DFT results

Formula, Symmetry, Case, Method, Remark, Result
WMoS2Te2, "Pm, no. 6", -, r2SCAN+rVV10, -, harmonic mean of the directional hole effective masses 1.127 m_0
TaIr5, "Cmmm, no. 65", "(100) surface, 7.7 Å slab", r²SCAN, -, density of states within about 0.2 eV of the Fermi energy 1.055 states/eV per atom
CuBi3O6, "P2/m, no. 10", -, r²SCAN, doubtful, harmonic mean of the directional hole effective masses 2.324 m_0
BaTeSe2, "P4mm, no. 99", "Y on the Ba site (Y(Ba)), 1 in every 8 substituted", HSE, "doubtful: the average over energy may be far from the value at the Fermi level itself, and can even change the other way", density of states within about 0.4 eV of the Fermi energy 0.169 states/eV per atom
Nb3W, "R-3m, no. 166", "(0001) surface, 4.6 Å slab", HSE, -, vacuum work function 3.48 eV
Ag2SiAs2, I-42d, -, HSE, -, ΔE_f -0.05 eV atom⁻¹
CoWP2, "P6_3/mmc, no. 194", "(11-20) surface, 6.5 Å slab", N12, doubtful, density of states within about 0.2 eV of the Fermi energy 0.768 states/eV per atom
Mg2Cd4S5Te, "Cm, no. 8", -, r²SCAN, -, harmonic mean of the directional hole effective masses 0.519 m_0